Simulation summary

r2SCAN meta-GGA gives Tl2CeF6 (Immm) a theoretical least direct gap with spin-orbit coupling of 1.45 eV. r2SCAN+rVV10 predicts that monoclinic Ta$_{2}$NiS$_{6}$ (tantalum nickel sulfide) (C2/m) has an elastic constant (C44) of 25.5 GPa, an elastic constant (C55) of 16.6 GPa, an elastic constant (C66) of 10.2 GPa, an elastic constant (C15) of 5.3 GPa, an elastic constant (C25) of 2.4 GPa and an elastic constant (C35) of 17.3 GPa. r2SCAN shifted to the HSE06 gap predicts that rhombohedral lanthanum lutetium oxide (R$\bar{3}$) has a refractive index at 589 nm (across c) of 2.02 and a refractive index at 589 nm (along c) of 1.99. r2SCAN meta-GGA gives orthorhombic NaPbClF$_{2}$ (Cmcm) a distance to the next valence band of 0.08 eV. r2SCAN meta-GGA gives tetragonal YPdAsO (P4/nmm) a field gradient Vzz (Y) of 9.16 ×10²¹ V/m², a field gradient's asymmetry (Y) of 0.00, a field gradient Vzz (As) of 2.26 ×10²¹ V/m², a field gradient's asymmetry (As) of 0.00, a quadrupole coupling size (As) of 17.0 MHz and a highest NQR line (As) of 8.52 MHz. r2SCAN meta-GGA gives KPaGeO5 (C2/c) a field gradient Vzz (Ge) of -1.59 ×10²¹ V/m², a field gradient's asymmetry (Ge) of 0.32, a quadrupole coupling size (Ge) of 7.53 MHz and a highest NQR line (Ge) of 1.25 MHz. r2SCAN+U predicts that monoclinic AlCrW$_{2}$O$_{8}$ (aluminum chromium tungsten oxide) (P2/c) has a field gradient Vzz (Al) of -0.89 ×10²¹ V/m², a field gradient's asymmetry (Al) of 0.91, a quadrupole coupling size (Al) of 3.17 MHz, a highest NQR line (Al) of 0.851 MHz, a field gradient Vzz (Cr) of 2.49 ×10²¹ V/m² and a field gradient's asymmetry (Cr) of 0.32. HSE06 hybrid DFT gives orthorhombic VOI (Pmmn) a sizes of the largest moments within atomic spheres (V) of 1.54 μB. r2SCAN+rVV10 gives hexagonal Li$_{2}$Ba$_{2}$SbAs (P$\bar{6}$m2) a hole mass (in the ab plane) of 0.39 m_e and a hole mass (along c) of 0.70 m_e. r2SCAN+rVV10 gives SbAs (R-3m) an electrons per atom (filled shells, Sb 5s) of 1.8, a band centre from the Fermi level (filled shells, Sb 5s) of -9.60 eV, an electrons per atom (filled shells, Sb 5p) of 3.0, a band centre from the Fermi level (filled shells, Sb 5p) of -3.94 eV, an electrons per atom (filled shells, As 4s) of 1.8 and a band centre from the Fermi level (filled shells, As 4s) of -11.13 eV. r2SCAN meta-GGA gives Sc4Pt3 (R-3) a states at the Fermi level per eV per atom of its element (Sc 3d) of 0.71 and a states at the Fermi level per eV per atom of its element (Pt 5d) of 0.18. r2SCAN meta-GGA gives hexagonal YWGe$_{3}$ (yttrium tungsten germanide) (P6$_{3}$/mmc) a formation energy of -0.23 eV per atom. r2SCAN meta-GGA predicts that hexagonal Mg-Cu-Al compound Mg$_{2}$CuAl$_{3}$ (P6$_{3}$/mmc) has a reflectance (450 nm) of 78 %, a reflectance (550 nm) of 77 %, a reflectance (633 nm) of 76 % and a reflectance (650 nm) of 75 %. HSE06 hybrid DFT gives cubic K$_{4}$NaCd$_{3}$F$_{12}$ (potassium sodium cadmium fluoride) (Im$\bar{3}$m) a theoretical band gap of 0.00 eV. r2SCAN meta-GGA predicts that monoclinic Sr$_{2}$BiScO$_{6}$ (strontium bismuth scandium oxide) (P2$_{1}$/c) has a gap slope with pressure of 49.4 meV/GPa, a theoretical gap slope with log volume of -6.98 eV, a theoretical least direct gap slope with log volume of -6.95 eV and a hydrostatic bulk modulus of 141 GPa. r2SCAN meta-GGA predicts that cubic Sr-Ni compound Sr$_{4}$Ni (Pm$\bar{3}$m) has a permittivity at 633 nm (ε1) of -8.1 and a permittivity at 633 nm (ε2) of 9.5. r2SCAN+rVV10 gives C16H11OCl (P1) a mean Bader basin volume (C) of 10.2 Å³, a mean Bader basin volume (H) of 6.4 Å³, a mean Bader basin volume (O) of 18.6 Å³ and a mean Bader basin volume (Cl) of 30.3 Å³. r2SCAN+U shifted to the HSE06 gap predicts that monoclinic TlMnF$_{4}$·H$_{2}$O (C2/c) has a refractive index at long wavelengths of 1.65, an electronic permittivity of 2.74, a refractive index at 589 nm of 1.68, a birefringence at long wavelengths of 0.058, a birefringence at 589 nm of 0.061 and a Abbe number of 40. r2SCAN+U+rVV10 gives triclinic RbCuSbCl$_{6}$ (P1) a quadrupole coupling size (Cu) of 70.1 MHz, a highest NQR line (Cu) of 35.1 MHz, a field gradient Vzz (Sb) of -14.7 ×10²¹ V/m², a field gradient's asymmetry (Sb) of 0.59, a quadrupole coupling size (Sb) of 193 MHz and a highest NQR line (Sb) of 54.8 MHz. r2SCAN meta-GGA predicts that monoclinic La$_{4}$GeSi$_{3}$ (Cm) has a mean Bader charge (La) of 1.24 e, a mean Bader charge (Ge) of -1.27 e and a mean Bader charge (Si) of -1.23 e. r2SCAN+rVV10 predicts that trigonal PmH$_{2}$Br (P$\bar{3}$m1) (remark: 4f levels left out) has an energy above hull of 0.0 meV/atom and a density of 5.54 g/cm³. HSE06 hybrid DFT predicts that triclinic CsPdHCl$_{6}$ (P$\bar{1}$) has a theoretical least direct gap of 2.29 eV and a theoretical band gap with spin-orbit coupling of 2.25 eV. r2SCAN meta-GGA predicts that tetragonal Ni$_{5}$SbAs (P4/mmm) has a log moment slope with log volume of 10.7 and a hydrostatic bulk modulus of 178 GPa. r2SCAN+rVV10 predicts that tetragonal TlAg$_{2}$InSe$_{4}$ (thallium silver indium selenide) (I$\bar{4}$) has a permittivity at 633 nm (ε1) of 3.7 and a permittivity at 633 nm (ε2) of 6.3. r2SCAN meta-GGA predicts that tetragonal Ba-Ca-Sn compound BaCaSn$_{3}$ (P4$_{2}$/mmc) has a mean Bader basin volume (Ba) of 30.8 Å³, a mean Bader basin volume (Ca) of 15.6 Å³ and a mean Bader basin volume (Sn) of 39.6 Å³. r2SCAN meta-GGA predicts that orthorhombic Sn$_{2}$IF$_{3}$ (Cmcm) has a mean Bader basin volume (Sn) of 23.3 Å³, a mean Bader basin volume (I) of 46.5 Å³ and a mean Bader basin volume (F) of 14.7 Å³. r2SCAN meta-GGA predicts that orthorhombic CuMnS$_{2}$ (copper manganese sulfide) (Pmma) has a states at the Fermi level of 0.27 per eV per atom. r2SCAN meta-GGA gives tetragonal magnesium thiogallate (I$\bar{4}$2m) a field gradient Vzz (Mg) of -0.95 ×10²¹ V/m², a field gradient's asymmetry (Mg) of 0.00, a quadrupole coupling size (Mg) of 4.58 MHz, a highest NQR line (Mg) of 1.37 MHz, a field gradient Vzz (Ga) of 0.43 ×10²¹ V/m² and a field gradient's asymmetry (Ga) of 0.00. r2SCAN meta-GGA predicts that tetragonal Hf-Nb-Fe compound Hf$_{2}$NbFe (P4/mmm) has a nearest neighbours (Hf–Fe) of 2.72 Å and a nearest neighbours (Hf–Nb) of 3.02 Å. r2SCAN meta-GGA gives monoclinic NiPtP (nickel platinum phosphide) (P2$_{1}$/m) a mean Bader charge (Ni) of 0.28 e, a mean Bader charge (Pt) of -0.24 e and a mean Bader charge (P) of -0.04 e. r2SCAN meta-GGA predicts that tetragonal Co-Ir-Pd compound Co$_{2}$IrPd (P4/mmm) has a permittivity at 633 nm (ε1) of -13 and a permittivity at 633 nm (ε2) of 25. r2SCAN+rVV10 shifted to the HSE06 gap gives monoclinic hydrogen iodide (C2/c) an onset of direct absorption at 1 per μm of 5.10 eV, a theoretical onset above band gap of 0.87 eV, an onset of direct absorption at 10 per μm of 5.30 eV, a direct absorption at 589 nm of 0.00 per μm and an efficiency of an ideal solar cell 0.5 μm thick by direct absorption of 0.0 %.